Simulation summary

formula, space group, system, method, remark, result
hexagonal La2O3, P-3m1, "Sr on La's site next to interstitial H, charge 0, C1 symmetry, atom: the defect's H, with 1 O, 1 Sr and 2 La as neighbours", r2SCAN, -, Einstein frequency along the stiffest axis (all other atoms fixed) 3408 cm⁻¹; Einstein-oscillator wavenumber ν̃_E for one atom vibrating along its second-stiffest axis in an otherwise rigid lattice 1122 cm⁻¹; Einstein-oscillator wavenumber ν̃_E for one atom vibrating along its axis of smallest force constant in an otherwise rigid lattice 532 cm⁻¹
sapphire (aluminium oxide), -, "point defect Ru_i, charge +1, spin 1/2, about Ci symmetry, nucleus: Al with 6 O at 1.84 to 1.97 Å, 3.67 Å from the atom with the most spin, mean of 2 alike", PBEsol on HSE06 geometries, "the sign means little, as η is near 1", ²⁷Al quadrupolar coupling constant -2.30 MHz
atomic N adsorbed on α-quartz SiO2(0001) with 9.7 F per nm², -, coverage 0.70 per nm², r2SCAN+rVV10, "not checked against measurements; at best metastable, as a reacted form is lower in r2SCAN+rVV10", "adsorbate binding energy Eb (more negative = stronger binding) -0.09 eV; adsorption energy per half N2 molecule consumed, free N2 as reference 4.70 eV"
IrO2, P42/mnm, "Na migration by the vacancy mechanism, on Ir's site, paired with a vacancy of Ir", r2SCAN, not checked against measurements; a structure wasn't relaxed in its final electronic state, "Eb(solute–vacancy), with Eb > 0 for attraction 0.05 eV"
titanium mononitride (TiN), "Fm-3m, #225", "brittle cleavage along a (100) sheet of P solutes occupying N lattice sites, 2.79 P per nm² or 1 per 4 primitive cells of the plane, neutral cell, cut between atomic planes 2.12 Å apart, with Ti and N outermost on both sides", r2SCAN, -, decohesion energy without relaxation at a separation of 2.2 Å beyond the equilibrium interplanar spacing 2.791 J m⁻²; unrelaxed W_sep at large separation 3.073 J m⁻²
"NH2/NH-terminated β-Si3N4(0001) (6.0 NH2/nm², 6.0 NH/nm²)", -, "etch step (*N)2(*NH)SiBr + HF(g) → (*N)2SiBrF···*NH2 (HF adding across the Si-N back bond (to *NH)), 1.50 nm² cell", HSE06-D3(BJ)//r2SCAN+rVV10 with a ωB97M-V cluster correction, not checked against measurements, ΔE_ads prior to reaction (< 0 when bound) -0.77 eV
a-In-Ga-O (cation ratio In:Ga = 1:5), -, "In atom (neighbours O at 2.09, 2.12, 2.12, 2.20, 2.22 and 2.62 Å; nearest metal Ga at 2.93 Å; 3.94 Å from the defect) at an O vacancy with one H 3.3 Å away (charge 0; as H on metal; the missing O was bonded to 3 Ga; the metals nearest to the vacant site are Ga at 1.4 Å, Ga at 1.8 Å, Ga at 2.2 Å, Ga at 3.2 Å and Ga at 3.6 Å)", LAK on r2SCAN geometries, not checked against measurements; a learned potential made the glass; the isotropic part lacks core polarization; this form is never the stable one in HSE06, ¹¹⁵In isotropic hyperfine coupling constant 30.1 MHz; principal value of A(¹¹⁵In) with the smallest magnitude 29.9 MHz; intermediate-magnitude principal value of the ¹¹⁵In hyperfine tensor 30.0 MHz; largest-magnitude eigenvalue of the In-115 hyperfine matrix 30.6 MHz
monoclinic ZrO2, P21/c, "Sr on Zr's site next to a vacancy of O, charge -1, spin 1/2, on the O site with 3 Zr at a mean 2.09 Å, about C1 symmetry, nucleus: Zr with 6 O at 2.07 to 2.18 Å, with the most spin", PBEsol on HSE06 geometries, "hardly checked against measurements for such a metal; much of the isotropic part may be the PAW potential's error; the isotropic part is numerically unsure by about 3 MHz; the orbital term is left out, and may be large; the isotropic part lacks core polarization", ⁹¹Zr isotropic hyperfine coupling constant -115 MHz
diamond-cubic germanium, -, "C_Ge-V_Ge, at the measured lattice, charge -1, spin 1/2, about Cs symmetry, nucleus: C with 3 Ge at 1.99 to 2.00 Å, part of the defect and with the most spin", DD-PBE0 on HSE06 geometries, sensitive to the k-mesh, isotropic ¹³C hyperfine coupling constant 59.1 MHz; axial component b of the carbon-13 hyperfine tensor (A∥ = a + 2b) 40.0 MHz; Voronoi spin population of the atom 0.454 electrons
metallic rhodium (Rh), "Fm-3m, #225", "brittle cleavage along a (111) sheet of Ca solutes occupying Rh lattice sites, 4.0 Ca per nm² or 1 per 4 primitive cells of the plane, neutral cell, cut between atomic planes 2.19 Å apart", PBEsol on rescaled r2SCAN geometries, not checked against measurements; may be of another magnetic state, "change in rigid work of separation per Ca atom relative to the pure crystal -0.90 eV; ideal cleavage strength (rigid separation, estimated at the opening where the r2SCAN stress peaks) 31.4 GPa; relative change in peak traction compared with the pure crystal, estimated at the r2SCAN peak opening -17.1 %"
(111) face of bare iridium, -, "ordered monolayer of the carboxylic acid C5H10O2 (R-COOH → RCOO* + ½ H2, R = butyl), 4.49 molecules per nm², 2 per cell", optB88-vdW on rev-vdW-DF2 geometries, not checked against measurements; noisy by about 0.05 eV, WF of the uncoated surface 5.77 eV
zircon-type hafnium orthosilicate, -, "Al_Si-Si_Hf, charge -2, spin 1/2, about C1 symmetry, nucleus: O with 2 Si at 1.65 to 1.77 Å and 1 Hf at 2.25 Å, 1.77 Å from the atom with the most spin", r2SCAN on HSE06 geometries, in a test radical the isotropic part was over 25% off the all-electron value, a_iso(¹⁷O) -17.5 MHz; anisotropic ¹⁷O hyperfine coupling constant b (A∥ = a + 2b) -5.66 MHz